DFT-HSE06 predicts that Y3CuAl3Sn2 (P-62m, #189) has a compression modulus of 76 GPa.
BLYP predicts that LaPbSbO6 (P312, #149) has a compression modulus of 106 GPa.
DFT-PBEsol predicts that NaAuPbSe2 (P2/c) has a compression modulus of 29 GPa.
PET-MAD-S 1.6 (machine-learned potential) gives Au2SiS3 (Cc, #9) a compression modulus of 20 GPa.
PET-OMAD-S (machine-learned potential) predicts that Nb5V (C2/m, #12) has a compression modulus of 148 GPa.
DFT (LDA) gives CdHg2S3 (I-4m2, #119) a compression modulus of 68 GPa.
PET-OMAD-S+D3(BJ) (machine-learned potential) gives LiCdP (R-3m, #166) a compression modulus of 59 GPa.
PET-OMat-S (machine-learned potential) gives Cu4Ni2Sn3Sb3 (R32, #155) a compression modulus of 91 GPa.